Simulation summary

| Compound | Symmetry | System | Functional | Remark | Result |
|---|---|---|---|---|---|
| HI adsorbed on the Co(0001) surface | - | - | optB88-vdW//rev-vdW-DF2 | the same calculation in rev-vdW-DF2 missed its lab check on binding energies | harmonic free energy of adsorption at 10 Pa and 200 °C 0.50 eV; harmonic free energy of adsorption at 10 Pa and 300 °C 0.71 eV; harmonic free energy of adsorption at 10 Pa and 400 °C 0.93 eV |
| the aqueous cleavage of the Si-H bond of Si(SiH3)(PH2)(OH)-H (a cluster model of silicon with phosphorus) by HF2⁻ | - | 3 further explicit waters, etchant at 1 mol/L, associative path | ωB97M-V/C-PCM//B3LYP-D4 | this method missed its lab check | Gibbs free energy of the reactant complex relative to the separated reactants at 25 °C 22.7 kJ/mol; relative Gibbs energy of TS1 (Si-F formation, 25 °C, separated reactants taken as zero) 52.4 kJ/mol; Gibbs free energy of the intermediate (adduct) relative to the separated reactants at 25 °C 29.9 kJ/mol; ΔG‡ of TS2 (Si–H scission with H transfer, 25 °C) measured from the separated reactants 55.0 kJ/mol; G(product complex) − G(separated reactants) at 25 °C -83.5 kJ/mol |
| SiO2/Si(111) | - | interstitial H (charge -1; 0.6 Å into the amorphous SiO2 from the interface; nearest its centre are H at 0.0 Å, Si at 1.5 Å and O at 2.3 Å) in a stack | PBEsol on HSE06 geometries | atoms' shifts narrowly missed their lab check; one small model of the interface | defect-induced initial-state O 1s core-level shift for one atom 2.8 Å from the defect center -0.46 eV; defect-induced initial-state O 1s core-level shift for one atom 2.9 Å from the defect center -0.40 eV; defect-induced initial-state Si 2p core-level shift for one atom 3.2 Å from the defect center -0.45 eV; defect-induced initial-state Si 2p core-level shift for one atom 3.3 Å from the defect center -0.34 eV; defect-induced initial-state O 1s core-level shift for one atom 3.3 Å from the defect center -0.41 eV; defect-induced initial-state Si 2p core-level shift for one atom 3.4 Å from the defect center -0.37 eV |
| an adlayer of atomic Cl on Si-terminated Mo3Si(110) | - | 1.35 nm² cell | rev-vdW-DF2 | the surface itself rearranges | work function at a coverage of 10.3 per nm² 5.43 eV; average net Bader charge on each adsorbate at 10.3 nm^-2 -0.64 e; work function at a coverage of 11.8 per nm² 5.46 eV; average net Bader charge on each adsorbate at 11.8 nm^-2 -0.62 e |
| HI adsorbed on Al-terminated Al3Ti(110) | - | - | rev-vdW-DF2 | this method missed its lab check on binding energies; some starts fell apart, so it may be short-lived | harmonic free energy of adsorption at 10 Pa and 200 °C 0.73 eV; harmonic free energy of adsorption at 10 Pa and 300 °C 0.93 eV; harmonic free energy of adsorption at 10 Pa and 400 °C 1.14 eV |
| CH/MoSi2(110) adlayer (tetragonal, Mo/Si-terminated substrate) | - | 1.25 nm² of surface per periodic cell | rev-vdW-DF2 | - | work function at a coverage of 0.8 per nm² 4.39 eV; average net Bader charge on each adsorbate at 0.8 nm^-2 -1.76 e; work function at a coverage of 2.4 per nm² 4.33 eV; average net Bader charge on each adsorbate at 2.4 nm^-2 -1.73 e; work function at a coverage of 5.6 per nm² 4.39 eV; average net Bader charge on each adsorbate at 5.6 nm^-2 -1.68 e |
| the reaction CH3CH2I* → CH2CH2I* + H* on Cu(111) | - | - | harmonic transition-state theory on rev-vdW-DF2 | this method missed its lab check on barriers; a reactant or product has no intact minimum | log10(kf/s⁻¹) at 200 °C -4.7; log10(kf/s⁻¹) at 300 °C -1.7; log10(kf/s⁻¹) at 400 °C 0.4; log10 of the reaction probability per gas-surface collision at 300 °C -12.2 |
| amorphous SiO2 with 4.1 OH/nm² | - | reaction [C6H4N3]* + MoO2Cl2 → Cl* + [C6H4N3]MoO2Cl at a full inhibitor layer of benzotriazole (bound by benzotriazole + OH* → C6H4N3* + H2O; 2.1 per nm²), cell footprint 1.45 nm² | r2SCAN+rVV10 | an unconfirmed saddle; one patch of a glass that a learned potential made; the slab has a lower form | Bader charge of the reacting Si atom at the transition state 3.28 e; Bader charge of the reacting N atom at the transition state -0.15 e; Bader charge of the reacting Mo atom at the transition state 2.50 e; Bader charge of the reacting Cl atom at the transition state -0.73 e |
| Rh substitutional at the W site of freestanding single-layer 2H-WS2 | - | - | rev-vdW-DF2 | such values missed their lab check | (+/2+) thermodynamic transition level above the valence band edge -0.67 eV; (+/2+) thermodynamic transition level below the conduction band edge 2.53 eV; vacuum-aligned ε(+2/+1) -6.60 eV; (0/+) thermodynamic transition level above the valence band edge 0.39 eV; (0/+) thermodynamic transition level below the conduction band edge 1.47 eV; vacuum-aligned ε(+1/0) -5.54 eV |
| HfNiP | Pnma | r2SCAN-optimized geometry with lattice parameters b < a < c | DFT (r2SCAN) | - | resistivity–mean free path product for transport along a, constant-λ approximation 15.0 ×10⁻¹⁶ Ω m²; ρ₀λ product along b (constant mean free path approximation) 28.6 ×10⁻¹⁶ Ω m²; product of bulk resistivity and electron mean free path for current along c, with constant mean free path 22.7 ×10⁻¹⁶ Ω m²; ρ·λ (constant-MFP model, with ρ taken as 3/Tr σ) 20.6 ×10⁻¹⁶ Ω m² |
| reaction Ru(acac)2(CO)2* → Ru(acac)(CO)2* + acac* on Ru(0001) precovered with 1.3 acac per nm² | - | 1.59 nm² cell, acac: acetylacetonate | harmonic transition-state theory on rev-vdW-DF2 | this method missed its lab check on clean surfaces' barriers; the barrier may be too high, as the path starts above the reactants' lowest state; any barrier to entering the layer is left out; the saddle is mainly another motion than the bond's breaking; may be too fast, as any rise to the separated fragments isn't counted | log10 of the reactive uptake coefficient at 300 °C, excluding site blocking by the layer 0.0 |
| silicon | - | oxygen–nitrogen complex (O_i–N_i), charge +1, atom: Si with 1 N at 1.72 Å, 1 O at 1.83 Å and 3 Si at 2.31 to 2.57 Å, 1.7 Å from the defect | HSE06 ΔSCF on r2SCAN geometries | such values missed their lab check; one k-point can split like atoms by about 0.3 eV; the frozen core may make Si's shifts 10 to 20% too large | Si 2p core-level shift relative to the perfect crystal 2.00 eV |
| a-InGaZnO (In:Ga:Zn = 5:1:6) | - | H atom (neighbours Ga at 1.64 Å (which has 3 O), Zn at 1.86 Å (3 O); nearest O at 2.75 and 2.87 Å) at an O vacancy holding one H (charge +1; as H on metal; the missing O was bonded to 1 In, 1 Ga and 1 Zn; nearest metals Ga at 1.8 Å, Zn at 2.0 Å, In at 2.5 Å, Zn at 3.3 Å and In at 3.8 Å) | DFT (r2SCAN) | such values missed their lab check, which had only other elements; a learned potential made the glass | C_Q (e²qQ/h) of ²H 0.062 MHz; quadrupolar asymmetry 0.40 |
| baddeleyite-type hafnium oxide | - | manganese dopant on a hafnium site (MnHf), charge -2, spin 5/2, about C1 symmetry, nucleus: O with 3 Hf at 2.10 to 2.19 Å and 1 Mn at 2.22 Å, 2.22 Å from the atom with the most spin, mean of 2 alike | hybrid DFT (HSE06) | - | a_iso(¹⁷O) -6.11 MHz; ¹⁷O anisotropic HFCC A_aniso (A∥ = A_iso + 2A_aniso) -0.97 MHz; quadrupolar coupling constant χ of oxygen-17 -0.63 MHz; η_EFG 0.75; integrated spin magnetization in the atom's Voronoi volume 0.036 electrons; s contribution to the site's PAW-sphere spin magnetisation 0.003 electrons |
| amorphous phase of InGaZnO4 (3 K/ps quench) | - | O atom (neighbours Ga at 1.86 Å (which has 4 O), Ga at 1.89 Å (3 O), Zn at 1.96 Å (4 O); 2.89 Å from the defect) at an O vacancy (charge +1; the missing O was bonded to 1 Ga and 2 Zn; nearest metals Ga at 1.8 Å, Zn at 2.1 Å, Zn at 2.1 Å, Zn at 3.2 Å and Zn at 3.5 Å) | HSE06 on r2SCAN geometries | not checked against measurements; a learned potential made the glass; this form is never the stable one in HSE06 | A_iso(¹⁷O) -68.4 MHz; ¹⁷O hyperfine coupling Axx (smallest-magnitude principal value) -58.4 MHz; ¹⁷O HFC tensor principal value of intermediate magnitude -58.8 MHz; largest-magnitude principal component of the oxygen-17 hyperfine interaction -88.0 MHz |
| aqueous half-reaction [Ce(HO2)(H2O)7]³⁺ + e⁻ ⇌ [Ce(HO2)(H2O)6]²⁺ + H2O | - | ligand, in any protonation state: peroxide | PBE0-D3(BJ)/SMD//B3LYP-D4 with 12 explicit outer waters | the method's mean absolute error on like measurements is 0.19 V | standard redox potential (vs. SHE) 1.62 V |
| tantalum phosphide | I41md | unsupported Ø 0.98 nm nanowire with [100] axial orientation, made, longitudinal transport at 300 K, one 16-atom Ta8P8 unit per period | RPBE on rescaled r2SCAN geometries | not checked against measurements | ballistic Landauer conductance 1.96 G₀; area-normalized ballistic conductance 0.197 ×10¹⁵ S/m²; Sharvin conductance per unit area relative to the bulk value 3.91; σ/σ_bulk (same constant τ) 1.29; ratio of majority-spin to total ballistic conductance 72 % |
| γ′-tetranickel nitride | - | - | r2SCAN+rVV10//rev-vdW-DF2 | not checked against measurements | formation energy 0.06 eV atom⁻¹ |
| transition state of the gas-phase reaction HfCl4 + SiH3OSiOSiH3 → Hf(SiCl(OSiH3)2)Cl3 | - | singlet path, step 2 of 2; second reactant: a molecular model of a twofold Si, which is a silylene; surface modeled: silica | ωB97X-D3(BJ) | - | modulus of the imaginary frequency ω‡ 39 1/cm; Hirshfeld charge of the first reactant fragment 0.01 e |
| hydroxylated monoclinic ZrO2(-111) with terminal OH, bridging OH and H2O densities of 2.3, 2.3 and 2.3 nm⁻² respectively | - | band of the bend of OH bonded to two Zr (the higher in wavenumber of 2 such; 3 modes per cell), cell covering 1.3 square nanometres | rev-vdW-DF2 | not checked against measurements | infrared intensity per cell for polarization perpendicular to the surface 9.2 km/mol |
| adsorbate-free Si(001)-(2×1) with one Sb atom immediately below the reaction site | - | reaction SiH3CH3(g) → SiH2CH3* + H* (dissociative adsorption) at the two atoms of one dimer (bare Si and bare Si), cell cross-section 2.36 nm² parallel to the surface | transition-state theory on r2SCAN+rVV10 | this method missed its lab check on barriers | log10 of the reaction rate per free site in s⁻¹ from the gas at 1 Torr and 400 °C 3.1; log10 of the reaction rate per free site in s⁻¹ from the gas at 1 Torr and 600 °C 2.8; log10 of the reaction rate per free site in s⁻¹ from the gas at 1 Torr and 800 °C 2.7; log10 of the reaction rate per free site in s⁻¹ from the gas at 1 Torr and 1000 °C 2.6; lg(k/s⁻¹), adsorbed state → TS, at 400 °C 9.8; lg(k/s⁻¹), adsorbed state → TS, at 600 °C 10.3 |
| gas-phase dissociation ReMe → Re + CH3 | - | - | r2SCAN-D4//ωB97X-D3(BJ) | not checked against measurements | dissociation energy at 0 K 2.21 eV |
| one Zn atom on suspended single-layer h-BN with a 21.8° tilt GB made of 5-7 rings, N-N bonded | - | at the top of the penetration barrier | r2SCAN+rVV10 | - | E_def of the sheet 7.54 eV |
| dissociative ionization of gas-phase ZrHCl2 by electron impact to give ZrCl2⁺ + H + 2e⁻ | - | - | CCSD(T)//ωB97X-D3(BJ) | not checked against measurements | Eth (thermochemical, 0 K) 10.37 eV |
| Co(CH3N(CH2)CH2CH2N(CH3)CH3)Cl2 adsorbed on Al/Co-terminated CoAl(110) | - | - | rev-vdW-DF2 | - | internal C-H bond length of the adsorbate 1.19 Å; max. Co-N bond length (adsorbate) 2.22 Å; max. C-N bond length (adsorbate) 1.52 Å; C-C bond length of the adsorbed species 1.51 Å; max. Co-Cl bond length (adsorbate) 2.44 Å |
| a-InGaZnO (In:Ga:Zn = 2:2:1) | - | O atom (bonded to 1 In and 2 Ga; 2.22 Å from the defect) at interstitial H (charge -1; as a hydroxyl; nearest metals Ga at 2.7 Å, In at 2.7 Å, In at 2.8 Å, In at 2.9 Å and In at 3.1 Å) | LAK on r2SCAN geometries | such values missed their lab check; a learned potential made the glass; metals trap two of the electrons, and in HSE06 such forms are almost never as stable as charge +1 | ¹⁷O C_Q 4.94 MHz |
| gold–lead neutral-atom pair in isolation | - | lowest of the calculated electronic states | scalar-relativistic r2SCAN | - | energy of the highest occupied orbital at an internuclear distance of 0.45 Å -3.34 eV; energy of the highest occupied orbital at an internuclear distance of 0.5 Å -3.77 eV; energy of the highest occupied orbital at an internuclear distance of 0.6 Å -2.18 eV; energy of the highest occupied orbital at an internuclear distance of 0.7 Å -2.93 eV; energy of the highest occupied orbital at an internuclear distance of 0.8 Å -3.64 eV; energy of the highest occupied orbital at an internuclear distance of 0.9 Å -4.86 eV |
| crystalline SiGe (F-43m) containing 6.25 N_Ge impurities per hundred Ge sites (1.5×10²¹ cm⁻³) | - | long-range-ordered alloy, periodic impurities in the neutral charge state, lattice vectors from r2SCAN before doping, defect point group 3m, SOC off | TASK on r2SCAN geometries | not checked against measurements; another form is close in energy, and other methods may prefer it | M_tot per dopant 1 Bohr magnetons; magnetic moment of the nitrogen atom 0.06 Bohr magnetons; magnetic moment on the nearest neighbors of N 0.29 Bohr magnetons |
| bare W(110) | - | reaction Hf(NMe2)4 → C8H23HfN4* + H* (by C-H scission; Hf(NMe2)4 = tetrakis(dimethylamido)hafnium) at a full inhibitor layer of 1,2,4-triazole (bound by triazole → C2H3N3*; 2.7 per nm²), less one molecule per cell,, 1.48 nm² cell, gas at 10 Pa | transition-state theory on rev-vdW-DF2//r2SCAN+rVV10 | not checked against measurements; with estimated vibrations | Arrhenius activation energy of the surface reaction starting from the adsorbed state at 250 °C 0.82 eV; log10 k_fwd (k_fwd in s⁻¹, adsorbed reactant) at 250 °C 5.2; log10 of the reverse rate constant in s⁻¹ at 250 °C -0.2; log10 of the reaction probability at 250 °C -1.9 |
| CrB-type CaSi | Cmcm | - | LAK | not checked against measurements | combined area of the spin-up and spin-down Fermi surfaces 8.62 Å⁻²; Fermi velocity averaged over the Fermi surface 4.61 ×10⁵ m/s; density of states at the Fermi level 0.316 states/(eV atom) |
| LaRu2P2 | I4/mmm | r2SCAN lattice parameters and atomic positions | PBEsol + Boltzmann transport with a constant mean free path | not checked against measurements | orbital magnetoresistance with the field perpendicular to the current (three-axis average, field × mean free path = 100 T nm) 0.44 %; orbital magnetoresistance with the field perpendicular to the current (three-axis average, field × mean free path = 1000 T nm) 17 %; ordinary (orbital) longitudinal magnetoresistance averaged over three axes at a field–mean-free-path product of 100 T nm 0.20 %; ordinary (orbital) longitudinal magnetoresistance averaged over three axes at a field–mean-free-path product of 1000 T nm 8.9 % |
| sapphire (alumina) | - | carbon dopant on an aluminum site (CAl), neutral charge state, spin S = 1/2, off-site relaxation of carbon, concentration 1x10^20 cm^-3 | PBEsol (partly with r2SCAN force constants) + T-matrix and Boltzmann transport | the same calculation in r2SCAN missed its lab check; leaves out scattering by the defect's spin or reorientation | lattice thermal conductivity perpendicular to the c axis at 300 K 30.7 W/m·K; κL ∥ c at 300 K 30.6 W/m·K |